Simulation summary

MnFeGa2 (space group Pmmm), (001) surface by DFT-r2SCAN -> WF 4.02 eV
HfVTc(112) (space group Imma) by DFT-r2SCAN -> surface energy γ 2.91 J m-2
Sr3GeN3 (space group R-3) by DFT-r2SCAN -> modulus of elasticity in shear 42 GPa, Young modulus 105 GPa
MgTi4Co5 (space group R-3m) by DFT-r2SCAN -> theoretical density 6.39 g/cm^3, formation energy with respect to competing phases 7 meV per atom, E_coh 4.73 eV atom⁻¹, D(EF) 0.38 per eV per atom
CaCoSi2(010) (space group Cmcm), no spin by DFT-r2SCAN -> surface energy γ 1.15 J m-2
SmCrTeO6 (space group P-31c) by r²SCAN, Reuss's bound at 300 K -> bulk modulus in the Reuss approximation at T = 300 K from the r2SCAN meta-GGA 150.9 GPa
defect chalcopyrite CdGa2Se4 (space group I-4) by AFQMC on cohesion (against r²SCAN+rVV10) -> cohesive energy correction ΔE_coh from AFQMC -0.09 eV atom⁻¹
Gd3CuO6(1-10) (space group P-1) by DFT-r2SCAN -> ionization energy 5.89 eV